{"compound": "Al3P2As", "space_group": "P3m1", "system": "+2.4% biaxial strain in the (0001) plane", "method": "SCAN", "m_h* (harmonic average over directions) [m_0]": 0.329, "elastic strain energy [meV atom⁻¹]": 14.09, "direction-averaged in-plane stress σ_ip (positive for tension) [GPa]": 4.317}
{"compound": "4H-Cu", "space_group": "P63/mmc", "method": "EAM (force field)", "softest optical mode frequency at q = 0 (negative if unstable) [cm^-1]": 67.23}
{"compound": "ordered Sc0.5In0.5N", "space_group": "P4/mmm", "method": "DFT (PBEsol)", "volume [A^3/atom]": 11.9}
{"compound": "ordered GeS0.5Se0.5", "space_group": "Pmn21", "system": "-0.8% isotropic strain within the (010) plane", "method": "DFT-LDA", "m_h* (harmonic average over directions) [m_0]": 0.272}